Simulation summary

compound	symmetry	system	method	remark	result
non-crystalline Al2O3 layer over a non-crystalline In3GaZn2O8 underlayer	-	In atom (bonded to 6 O at 2.07 to 2.46 Å; 3.1 Å from the defect's centre; 1.4 Å into the amorphous In3GaZn2O8 from the interface) at interstitial H (charge +1; 1.2 Å into the amorphous Al2O3 from the interface) in a stack	HSE06	one small model of the interface; includes a wider rearrangement of the stack	ground-state intrinsic atomic orbital (IAO) charge on the indium atom 1.22 e
clean (11-20)-oriented InN surface	-	reaction Mg (adatom) + In (top layer) → Mg (top layer) + In (adatom) (incorporation of an adatom), 1.40 nm² cell	r²SCAN+rVV10	not checked against measurements	incorporation energy ΔE (exothermic negative) -1.21 eV
Si2N2O	Cmc21	Fe on Si's site, charge -2, spin 2, about C1 symmetry, nucleus: O with 1 Si at 1.56 Å and 1 Fe at 1.88 Å, 1.88 Å from the atom with the most spin	HSE06	-	¹⁷O isotropic hyperfine coupling constant -9.60 MHz; ¹⁷O dipolar hyperfine coupling T (A∥ = a_iso + 2T) -1.12 MHz; quadrupolar coupling constant χ of oxygen-17 -2.39 MHz; electric field gradient asymmetry parameter 0.11; spin density integrated over the atom's Voronoi cell 0.091 electrons; integrated s spin density inside the atomic PAW sphere 0.004 electrons
c-C(CC)CCHCHCH on NiAl(110) with mixed Al/Ni termination	-	-	optB88-vdW//rev-vdW-DF2	the same calculation in rev-vdW-DF2 missed its lab check	energy of formation from CH4(g) and H2(g) 9.55 eV
amorphous InGaZnO_x (In/Ga/Zn molar ratio 3/1/2)	-	O atom (bonded to 2 In and 2 Zn; 3.76 Å from the defect) at interstitial H (charge +1; as a hydroxyl; nearest metals In at 2.6 Å, In at 2.7 Å, Ga at 2.9 Å, In at 3.0 Å and Ga at 3.1 Å)	LAK on r²SCAN geometries	such values missed their lab check; a learned potential made the glass	C_Q (e²qQ/h) of ¹⁷O -1.13 MHz
gaseous Ti(NH2)4	-	name: tetraamidotitanium	ωB97X-D3(BJ)	-	r(Ti-N) (center to ligand) 1.894 Å; N-Ti-N bond angle (min.) 108 °; largest ∠N–Ti–N 110 °
fluorine substituting for oxygen in amorphous InGaZnO4 with a low density of 5.53 g/cm³	-	at an O site originally bonded to Zn at 2.07 Å, In at 2.09 Å, In at 2.15 Å, Zn at 2.17 Å	HSE06	a learned potential made the glass; not checked against measurements; one site in one model	reaction energy for filling the oxygen vacancy with ½F2 (charge state 0 → +1, Fermi level at the CBM, negative if favorable) -4.11 eV; reaction energy for filling the oxygen vacancy with ½F2 (charge state +2 → +1, Fermi level at the CBM, negative if favorable) -4.40 eV
aqueous Si-O scission with F⁻ as the etching species (SiF3-OSi(OH)2F cluster for SiO2)	-	3 further explicit waters, etchant at 1 mol/L, associative path	ωB97M-V/SMD//B3LYP-D4	this method missed its lab check; the change with temperature is unreliable	Gibbs energy of activation at 80 °C taken as the largest increase from the reactants or any preceding minimum 48.1 kJ mol⁻¹; log10 of the pseudo-first-order Eyring rate constant per bond in s⁻¹ at 80 °C and 1 mol/L etchant 5.7
CaPd2Al3	#191	r2SCAN structure	PBEsol + Boltzmann transport with a constant relaxation time	the same calculation in r2SCAN missed its lab check on Hall coefficients for a constant mean free path; a component's sign depends on the scattering that is assumed	ordinary Hall coefficient for B ∥ a and ω_cτ ≪ 1 at 295 K (R_H < 0 for electrons) -0.060 ×10⁻¹⁰ m³/C; weak-field ordinary Hall constant at 295 K for a c-axis field (positive if hole-like) -1.44 ×10⁻¹⁰ m³/C; orientationally averaged weak-field ordinary Hall coefficient at 295 K -0.520 ×10⁻¹⁰ m³/C
monolayer BN on a polar monolayer of α-In2Se3-type In2Te3	-	√3×√3 on 1×1 cells, rotated by 30°, the polar layer strained to fit, the polar layer's dipole towards BN, which lies on its fourfold side	r²SCAN+rVV10	not checked against measurements	interlayer binding energy E_b 13.28 meV/Å^2; spacing of the atomic planes bounding the van der Waals gap 3.630 Å; electrostatic potential jump across the slab, top minus bottom vacuum 1.156 V; electron transfer to BN from the polar layer -5.50 ×10¹² cm⁻²
w-GaN:Y with Y at 50% of cation sites	-	stress-free, one quasi-random Ga24Y24N48 cell	PBEsol	not checked against measurements	√(C_33^D/ρ) 5.99 km/s
F-covered W(110) (3.5 F atoms per nm² on the terrace)	-	etch step *WOF + *F → WOF2(g) (the W is an adatom, and takes F from the terrace), 1.13 nm² cell	r²SCAN+rVV10	not checked against measurements	ΔE to the adsorbed final state, prior to desorption 0.55 eV